Simulation summary

CoCu(10-10) (#194), film thickness 4.3 Å by SevenNet-0 (machine-learned potential) => surface energy 1.7 J/m²
BeTiB(11-20) (#187), film thickness 8.2 Å by GGA-PBE => WF 4.3 eV